Simulation summary

Calculations on the elementary step CH<sub>3</sub>* + O* → CH<sub>2</sub>* + OH* on Ru(0001) with RPBE//rev-vdW-DF2 (remark: not checked against measurements) yield a reaction energy at infinite separation of the adsorbed species of 0.55 eV.
Calculations on the elementary step cyclo[CH<sub>2</sub>CH<sub>2</sub>CH<sub>2</sub>CH<sub>2</sub>CH<sub>2</sub>CH<sub>2</sub>CH<sub>2</sub>CH<sub>2</sub>]* → cyclo[CH<sub>2</sub>CH<sub>2</sub>CH<sub>2</sub>CH<sub>2</sub>CH<sub>2</sub>CH<sub>2</sub>CH<sub>2</sub>CH]* + H* on the Rh(111) surface with RPBE//rev-vdW-DF2 (remark: not checked against measurements) yield a reaction energy at infinite separation of the adsorbed species of 0.57 eV.
Calculations on AlH(CH<sub>3</sub>)<sub>2</sub>F* → Al(CH<sub>3</sub>)<sub>2</sub>F* + H* on F-precovered, Al-terminated RuAl(100) (13.0 F/nm²) (surface cell area 1.07 nm²) with RPBE//rev-vdW-DF2 (remark: this method puts whole depositions too far uphill; the surface itself rearranges; the layer rearranges into a higher form than its reference, and a lower one may exist; an adsorbed state may be short-lived) yield a reaction energy at infinite separation of the adsorbed species of 0.89 eV.
Calculations on the surface reaction HCOOH(ads) + F(ads) → HCOO(ads) + HF(ads) on Mo(110) bearing 7.1 preadsorbed F per nm² (surface cell area 1.12 nm²) with r2SCAN+rVV10//rev-vdW-DF2 (remark: not checked against measurements; the layer rearranges into a higher form than its reference, and a lower one may exist; an adsorbed state may be short-lived) yield a reaction energy at infinite separation of the adsorbed species of 0.38 eV.